Q: What does DFT-HSE06 give for ordered Cd0.375Hg0.25Zn0.375S (P3m1)?
A: The calculated band gap is 1.61 eV.

Task: estimate the DFT-PBEsol result for ScInTe2 (R-3m) (remark: without LO-TO splitting).
Answer: highest zone-center phonon 242 cm⁻¹